{"formula": "AgNiPdO4", "sg": "Imma", "xc": "DFT-HSE06", "calculated bandgap [eV]": 0.60}
{"formula": "Rb2SnBr2F4", "sg": "I4/mmm", "xc": "DFT-HSE06", "calculated bandgap [eV]": 4.93}
{"formula": "Li2MnV(PO4)2F2", "sg": "P-1", "xc": "DFT-HSE06", "calculated bandgap [eV]": 2.50}
{"formula": "K3TmNb2O8", "sg": "P-3m1", "xc": "DFT-HSE06", "remark": "4f levels left out", "calculated bandgap [eV]": 5.98}
{"formula": "SbS2", "sg": "P21", "xc": "DFT-HSE06", "calculated bandgap [eV]": 1.71}
{"formula": "Bi2NiGeO6", "sg": "R3", "xc": "r2SCAN+U", "calculated bandgap [eV]": 3.26}
{"formula": "TiMnIrSi", "sg": "F-43m", "xc": "DFT-r2SCAN", "calculated bandgap [eV]": 0.50}
{"formula": "TbPSe4", "sg": "P-1", "xc": "r2SCAN+rVV10", "remark": "4f levels left out", "calculated bandgap [eV]": 1.45}